When 211 MAX phase Nb$_{2}$AlC is calculated with PBEsol, the density of states within about 0.2 eV of the Fermi level is 0.393 states/eV per atom. We ran HSE06+D3(BJ) on Hf3Ti2S5Se5 (Cm) (-2% biaxial strain in the (010) plane) and found that its calculated band gap is 0.58 eV. When C (R-3m) (+1% uniaxial strain along [0001], other dimensions held) is calculated with GFN1-xTB (tight binding), the energy relative to the unstrained cell is 0.076 meV/atom and the uniaxial stress, positive in tension is 0.254 GPa. When Co$_{2}$NiPd (P4/nmm) is calculated with LDA, the lowest optical phonon at the zone centre (negative if imaginary) is 80.68 cm⁻¹. When C15 NbCo$_{2}$ (Fd-3m) (+3% uniaxial strain parallel to [001]) is calculated with TM, the density of states within about 0.2 eV of the Fermi level is 1.575 states/eV per atom, the energy relative to the unstrained cell is 9.373 meV/atom and the uniaxial stress, positive in tension is 8.091 GPa. We ran optPBE-vdW on Cu$_{6}$Hf$_{2}$TaAs$_{6}$ (P-31m) and found that its density of states within about 0.4 eV of the Fermi level is 0.387 states/eV per atom. When La$_{4}$SnPbO$_{10}$ (P2/m) (+3% uniaxial strain parallel to [010]) is calculated with PET-OMat-S (machine-learned potential), the volume is 14.3 Å³ per atom. We ran DD-r2SCANH on Na$_{4}$SrAs$_{2}$ (R-3m) and found that its calculated smallest direct gap is 1.403 eV. When Ni2AgCu5 (Pmm2) (-1% uniaxial strain along [100]) is calculated with r²SCAN, the longest distance from Ag to its first shell of neighbours is 2.781 Å and the mean transverse strain is 0.372 %. We ran BEEF-vdW on Sc$_{2}$TiO (P6$_{3}$/mmc) ((0001) biaxial strain, ε = -1%) and found that its density of states within about 0.2 eV of the Fermi level is 0.915 states/eV per atom, its energy relative to the unstrained cell is 2.698 meV/atom and its mean in-plane stress, positive in tension is -2.583 GPa. We ran GAM on C$_{10}$H$_{18}$Br$_{2}$N$_{4}$Te$_{2}$Sn (P-1) (remark: doubtful) and found that its electron effective mass is 1.81 electron masses. When PtCo2Pd (P3m1) (on the lattice of FeCo2Pd) is calculated with rMS-RPBEl, the magnetic moment is 1.05 μB per atom. When C$_{4}$H$_{5}$NO$_{4}$Se (P-1) is calculated with r2SCAN+D3(BJ) (remark: doubtful), the hole mass (harmonic mean over directions) is 4.771 m_e. When W$_{3}$Ru$_{2}$ (R-3m) is calculated with PBEsol (remark: without LO-TO splitting), the highest zone-center phonon is 238 cm⁻¹. When BaPdPO$_{6}$ (P312) is calculated with PBEsol, the volume is 13.4 Å³ per atom. We ran MACE-MPA-0 (machine-learned potential) on EuPtAl$_{2}$ (Cmcm) and found that its bulk modulus is 73 GPa.